compound  space group  theory  result
Co5Ru  P-62m, hexagonal  MACE-MPA-0 (machine-learned potential)  volume per atom 11.4 Å^3/atom
strontium aluminum niobate  Fm-3m, cubic  AM05  computed electronic band gap 3.08 eV